Computed values

1. PtNiGeSi (P21/m), (010) surface, 5.4 Å film: GGA-PBE nearest-neighbor distance averaged over all atoms 2.325 Å, film thickness measured between the outermost atomic centers 3.705 Å, shortest nearest-neighbor distance 2.235 Å